DFT results

- hydroxylated m-ZrO2(-111), 4.5 bridging OH groups per nm², ordered monolayer of the aminosilane C10H17NSi (O-H* + R-SiMe2(NMe2) → O-SiMe2R* + HNMe2, R = phenyl), 2.25 molecules/nm², 1 per cell: optB88-vdW on rev-vdW-DF2 geometries (remark: not checked against measurements) reaction energy per molecule (from the uncoated surface and the gas, negative if favourable) -1.45 eV
- bare (110)-oriented RuO2 surface, ordered monolayer of the phosphonic acid C4H11O3P (R-PO(OH)2 → RPO3H* + H*, R = butyl, H* on a surface anion), 5.1 molecules/nm², 2 per cell: rev-vdW-DF2 (remark: not checked against measurements; r2SCAN+rVV10's magnetism here may be an artefact; not every molecule is bonded to the surface; a proton has passed between the heads, so the equation gives their average form; without spin, though the layer may be magnetic) reaction energy per molecule (from the uncoated surface and the gas, negative if favourable) -2.67 eV, reaction energy per area (from the uncoated surface and the gas, negative if favourable) -13.6 eV/nm²